When LiGaS2 (R3m) is calculated with PET-OMat-S+D3(BJ) (machine-learned potential), the elastic constant C44 is 11.96 GPa.
When tetragonal HfSnGe2O8 (I-4m2) is calculated with PBEsol, the elastic constant C44 is 82.78 GPa, the highest zone-centre vibration of the computed cell is 895.4 cm⁻¹, the Poisson's ratio (Hill average) is 0.317, the longitudinal speed of sound in a polycrystal is 6.740 km/s, the transverse speed of sound in a polycrystal is 3.489 km/s and the elastic Debye temperature is 514.8 K.
We ran MACE-MPA-0 (machine-learned potential) on ScHf4N5 (I4/m) and found that its elastic constant C44 is 135.8 GPa, its Poisson's ratio (Hill average) is 0.266, its longitudinal speed of sound in a polycrystal is 6.299 km/s, its transverse speed of sound in a polycrystal is 3.557 km/s and its elastic Debye temperature is 520.7 K.
When hexagonal AgAuIn2O4 (P-6m2) is calculated with PBEsol, the elastic constant C44 is 13.72 GPa.
We ran GFN1-xTB (tight binding) on rhombohedral ordered Sn0.25Ge0.375Si0.375 (R3m) and found that its elastic constant C44 is 24.33 GPa.
We ran MACE-MPA-0 (machine-learned potential) on tetragonal Ni2CuZn3 (P4/mmm) and found that its elastic constant C44 is 93.04 GPa.
We ran GFN1-xTB (tight binding) on wurtzite SiGe (P63mc) and found that its elastic constant C44 is 29.87 GPa, its Poisson's ratio (Hill average) is 0.284, its longitudinal speed of sound in a polycrystal is 5.924 km/s, its transverse speed of sound in a polycrystal is 3.251 km/s and its elastic Debye temperature is 378.6 K.
We ran PBEsol on rhombohedral ordered AgAl0.75Ga0.25O2 (R-3m) and found that its elastic constant C44 is 19.14 GPa, its energy of mixing from AgGaO2 and AgAlO2 in the R-3m structure is 5.110 meV/atom and its Poisson's ratio (Hill average) is 0.341.
When trigonal ordered CuIn0.5Al0.5O2 (P-3m1) is calculated with SevenNet-0 (machine-learned potential), the elastic constant C44 is 17.09 GPa, the Poisson's ratio (Hill average) is 0.376, the longitudinal speed of sound in a polycrystal is 5.759 km/s, the transverse speed of sound in a polycrystal is 2.568 km/s and the elastic Debye temperature is 375.1 K.
We ran PBE on trigonal PbGeC2 (P3m1) and found that its elastic constant C44 is 70.31 GPa.
We ran PET-OMAD-S (machine-learned potential) on rhombohedral InGaS3 (R3c) and found that its elastic constant C44 is 15.81 GPa, its Poisson's ratio (Hill average) is 0.352, its longitudinal speed of sound in a polycrystal is 4.932 km/s, its transverse speed of sound in a polycrystal is 2.359 km/s and its elastic Debye temperature is 291.4 K.
We ran PET-MAD-S 1.6 (machine-learned potential) on rhombohedral ordered In0.4Ga0.2Al0.4P (R3m) and found that its elastic constant C44 is 34.45 GPa.